Computed values

| Crystal | Case | Functional | Remark | Result |
|---|---|---|---|---|
| near-interfacial H_i defect in an a-Al$_2$O$_3$/a-InGaZn$_4$O$_7$ stack | 2.1 Å into the amorphous InGaZn4O7 from interface 2, bonded to 1 O at charge +1, bonded to 1 O at charge -1 | DFT (r2SCAN) | one site in one model; one charge is only metastable; the glass itself may hold the carrier; includes a wider rearrangement of the stack; the H stays a proton, with its electrons on the stack's own atoms; not converged with the cell's size; its depth differs with its charge; the same calculation in HSE06 missed its lab check | Fermi level above the amorphous InGaZn$_4$O$_7$ VBM at which charge states +1 and -1 have equal formation energy 2.14 eV |
| O vacancy decorated with 2 H atoms near the amorphous HfO$_2$/amorphous InGaZn$_4$O$_7$ interface | 1.0 Å into the amorphous HfO2 from interface 1 | HISS | one site in one model; one charge is only metastable; the passivant doesn't stay bonded at the defect; the defect moves or rebonds away from this site; a nearby site is lower; a lower state of another sort isn't counted; its depth differs with its charge; the same calculation in HSE06 missed its lab check | Fermi level above the amorphous InGaZn$_4$O$_7$ VBM at which charge states +4 and +2 have equal formation energy 4.17 eV |